Calculated properties

Formula  Symmetry  Functional  Formation energy from the elements [eV atom⁻¹]
cubic GaIrV₆  Pm3̄, cubic  SCAN  -0.49
cubic AgCuScSi  F4̄3m, cubic  PBEsol  -0.25
orthorhombic CoO₃V  Cmcm, orthorhombic  r2SCAN  -2.01
rhombohedral MgO₄Sc₂  R3m, rhombohedral  SCAN+rVV10  -3.60